First-principles data

r²SCAN+U run on Cs2Mn3InF12 (space group R-3m) finished: electric field gradient V_zz at Cs = 0.00 ×10²¹ V/m², electric field gradient V_zz at Mn = -0.83 ×10²¹ V/m², asymmetry parameter of the electric field gradient at Mn = 0.69, Mn NQCC (absolute value) = 6.59 MHz, highest-frequency Mn NQR line = 1.83 MHz, electric field gradient V_zz at In = 3.74 ×10²¹ V/m²
r²SCAN run on PdZnInGa (space group Cm) finished: Zn NQCC (absolute value) = 13.6 MHz, highest-frequency Zn NQR line = 4.00 MHz, electric field gradient V_zz at In = -11.8 ×10²¹ V/m², asymmetry parameter of the electric field gradient at In = 0.61, In NQCC (absolute value) = 220 MHz, highest-frequency In NQR line = 35.5 MHz
r²SCAN run on Mg2Ir3Si (space group R-3m) finished: interband ε_2 at 0.5 eV = 83, interband ε_2 at 0.75 eV = 51, interband ε_2 at 1 eV = 37, interband ε_2 at 1.25 eV = 31, interband ε_2 at 1.5 eV = 27, interband ε_2 at 2 eV = 23
r²SCAN shifted to the HSE06 gap run on Ag3OsI2F6 (space group C2/m) finished: 589 nm refractive index for polarization 14° off the c-axis = 2.08, refractive index for 589 nm light polarised parallel to the b-axis = 2.20, principal refractive index at 589 nm (16° from a) = 2.28
r²SCAN run on TiFeIr2 (space group P4/mmm) finished: σ_abs/V for a small spherical nanoparticle in water at λ = 400–700 nm = 6.9 μm²/μm³, σ_abs/V for a small spherical nanoparticle in water at λ = 700–1350 nm = 3.8 μm²/μm³
r²SCAN run on Ca3Al2TiSi3O13F2 (space group P-1) finished: effective electron mass in the b direction = 0.78 mₑ, electron effective mass perpendicular to the bc plane = 7.9 mₑ
r²SCAN+rVV10 run on C16H14O2S (space group P-1) finished: per-atom electron population of the occupied C(2p) states = 2.8, mean energy of the filled carbon 2p states measured from the valence band edge = -4.91 eV, per-atom electron population of the occupied H(1s) states = 0.7, mean energy of the filled hydrogen 1s states measured from the valence band edge = -5.71 eV, per-atom electron population of the occupied O(2p) states = 4.5, mean energy of the filled oxygen 2p states measured from the valence band edge = -4.08 eV
r²SCAN run on LaPdGa2Al (space group I-4m2) finished: average imaginary part of the interband relative permittivity (800–2500 nm) = 29
r²SCAN+rVV10 run on CsCu3S2 (space group P-3m1) finished: electric field gradient V_zz at Cs = 1.64 ×10²¹ V/m², asymmetry parameter of the electric field gradient at Cs = 0.00, Cs NQCC (absolute value) = 0.136 MHz, highest-frequency Cs NQR line = 0.029 MHz, electric field gradient V_zz at Cu = -8.61 ×10²¹ V/m², asymmetry parameter of the electric field gradient at Cu = 0.01
r²SCAN+rVV10 shifted to the HSE06 gap run on C14H15NO (space group Pc) finished: 589 nm refractive index for polarization 15° off the c-axis = 1.66, refractive index for 589 nm light polarised parallel to the b-axis = 1.81, principal refractive index at 589 nm (32° from a) = 2.01
r²SCAN+rVV10 run on PbAcO2Br (space group I4mm) finished: per-atom electron population of the occupied Pb(6s) states = 1.7, mean energy of the filled lead 6s states measured from the valence band edge = -5.30 eV, per-atom electron population of the occupied Pb(6p) states = 1.1, mean energy of the filled lead 6p states measured from the valence band edge = -2.30 eV, per-atom electron population of the occupied Ac(6d) states = 1.2, mean energy of the filled actinium 6d states measured from the valence band edge = -2.37 eV
r²SCAN+rVV10 shifted to the HSE06 gap run on Tl3Ho3PaS8 (space group R-3m) (remark: 4f levels left out) finished: calculated onset–gap separation (E_onset − E_gap) = 0.21 eV, direct-transition absorption onset at α = 10 × 10⁴ cm⁻¹ = 4.53 eV, coefficient of direct absorption for 589 nm light = 1.2 per μm, ideal solar cell efficiency for a 0.5 μm thick absorber with direct absorption only = 16.7 %
r²SCAN+rVV10 run on Bi2ScS4Br (space group C2/m) finished: electric field gradient V_zz at Bi = 17.7 ×10²¹ V/m², asymmetry parameter of the electric field gradient at Bi = 0.75, Bi NQCC (absolute value) = 181 MHz, highest-frequency Bi NQR line = 28.7 MHz, electric field gradient V_zz at Sc = -1.23 ×10²¹ V/m², asymmetry parameter of the electric field gradient at Sc = 0.86
r²SCAN+U run on Ra2UTiO6 (space group I4/mmm) finished: valence-band separation E_v1 − E_v2 within the VBM spin channel = 1.19 eV
r²SCAN shifted to the HSE06 gap run on NaBi3O2(PO4)2 (space group P1) finished: n_∞ = 1.96, high-frequency dielectric constant = 3.84, n(589 nm) = 2.00, double refraction at long wavelengths = 0.048, Δn at 589 nm = 0.053, Abbe number = 31
r²SCAN run on K3EuV2O8 (space group P21/m) finished: μ_Eu = 5.95 μB